First-principles data

- ZrNbCN (space group P3m1, #156): r2SCAN+rVV10 density of states N(E) averaged over approximately EF ± 0.4 eV 0.260 states/eV per atom
- TiNbGaC (space group P-6m2, #187), neutral V_{Ga} defect (next to 6 Ga and 6 Ti), supercell size: 32 atoms: r2SCAN+SOC density of states N(E) averaged over approximately EF ± 0.4 eV 0.386 states/eV per atom
- MgPt2Ga (space group P63/mmc, #194), neutral V_{Pt} defect, supercell size: 32 atoms: OFR2 density of states N(E) averaged over approximately EF ± 0.4 eV 0.375 states/eV per atom
- NiCu7 (space group P2/m, #10), neutral V_{Cu} defect (site 4 of 5), supercell size: 32 atoms: LDA (VWN) density of states N(E) averaged over approximately EF ± 0.4 eV 0.466 states/eV per atom
- Os2B3 (space group P63/mmc, #194), Mo_{Os} defect, 1 out of 16: r2SCAN+SOC density of states N(E) averaged over approximately EF ± 0.4 eV 0.172 states/eV per atom
- Pd12AlCd3 (space group Im-3m, #229): r2SCAN density of states N(E) averaged over approximately EF ± 0.4 eV 0.822 states/eV per atom, ΔH_mix relative to Pd3Cd (Pm-3m) and Pd3Al (Pm-3m) 7.343 meV per atom
- Rh5Ga2Ge (space group Pbam), neutral Ge-on-Ga antisite, 32-atom cell: PBEsol density of states N(E) averaged over approximately EF ± 0.4 eV 0.538 states/eV per atom
- YSc2Pd4Zn (space group R-3m, #166), Li_{Zn} defect, 1 out of 4: GAM density of states N(E) averaged over approximately EF ± 0.4 eV 0.728 states/eV per atom
- Au2Ag (space group I41/amd, #141), neutral Ag_{i} defect, supercell size: 24 atoms: SCAN density of states N(E) averaged over approximately EF ± 0.4 eV 0.270 states/eV per atom
- Pd9Au2Ag (space group P4/mmm, #123), In_{Au} defect, 25% In substitution: PBEsol density of states N(E) averaged over approximately EF ± 0.4 eV 1.036 states/eV per atom
- Y4As3Te (space group P63/mmc, #194), neutral V_{As} defect (site 2 of 2), supercell size: 48 atoms: LDA density of states N(E) averaged over approximately EF ± 0.4 eV 0.308 states/eV per atom
- TaSn2S3Se3 (space group P3m1): HSEsol density of states N(E) averaged over approximately EF ± 0.4 eV 0.193 states/eV per atom
- MgSc2Au4In (space group R-3m), neutral In-on-Au antisite (next to 6 Au, 1 In, 3 Mg and 4 Sc), 32-atom cell: vdW-DF3-opt1 density of states N(E) averaged over approximately EF ± 0.4 eV 0.466 states/eV per atom
- Ba3Sr3AgZn2 (space group P31m, #157), Ga_{Zn} defect, 1 out of 6: PBEsol density of states N(E) averaged over approximately EF ± 0.4 eV 1.163 states/eV per atom
- SrPtZn (space group Pnma): AM05 density of states N(E) averaged over approximately EF ± 0.4 eV 0.357 states/eV per atom
- ZrTa3Ga2 (space group Fmm2, #42), Sn_{Ta} defect (next to 4 Ga, 8 Ta and 3 Zr), 1 out of 18: PBEsol density of states N(E) averaged over approximately EF ± 0.4 eV 0.495 states/eV per atom